Computed values

Crystal	Symmetry	Theory	Result
Fr₂CsK₃Br₆	C2/m, No. 12	PBEsol	lowest optical phonon at the zone centre (negative if imaginary) 33.35 cm⁻¹; mean electronic relative permittivity 2.711; long-wavelength refractive index (mean over directions) 1.647
Mg3InGaO6	R3m	MACE-MPA-0 (machine-learned potential)	lowest optical phonon at the zone centre (negative if imaginary) 58.56 cm⁻¹